First-principles data

SCAN+rVV10 run on MgTa₂O₆ (magnesium tantalate) [No. 136], -4.5% (001) biaxial strain finished: mh* (harmonic average over directions) = 1.735 mₑ
PBEsol run on H₄MnAs₃NS₆ [No. 146], under biaxial strain of +2.25% in the (0001) plane, other dimensions fixed (remark: doubtful) finished: mh* (harmonic average over directions) = 1.416 mₑ
r²SCAN run on BaSrZrTiO₆ [No. 216], +4.5% strain applied along the [001] axis (remark: doubtful) finished: mh* (harmonic average over directions) = 1.297 mₑ
r2SCAN+rVV10 run on Ba₂Pd₂TeSeO₁₂ [No. 5], constrained to the Ca₂Pd₂TeSeO₁₂ lattice finished: mh* (harmonic average over directions) = 1.883 mₑ
r²SCAN run on CsLiTeBr₄Cl₂ [No. 5] (remark: doubtful) finished: mh* (harmonic average over directions) = 5.068 mₑ
rVV10 run on CAsF₅N₂OS₂ [No. 14] (remark: doubtful: two programs disagree under rVV10) finished: mh* (harmonic average over directions) = 8.976 mₑ
r2SCAN+rVV10+SOC run on C₉Fe₃O₉Te₂ [No. 2], under 1 GPa pressure (remark: doubtful) finished: mh* (harmonic average over directions) = 5.983 mₑ
r²SCAN run on Cu₄ScInAl₂S₄Se₄ [No. 5], +1% (100) biaxial strain (remark: doubtful) finished: mh* (harmonic average over directions) = 0.932 mₑ